Computed values

Fe2CoNi (P4/mmm), -0.5% biaxial strain in the (001) plane by LDA => V/N 10.0 Å3/atom
orthorhombic Al2Zr3Hf3N2 (Amm2), +1.2% (100) biaxial strain by PBE => DOS within ~0.2 eV of EF 0.517 states/eV per atom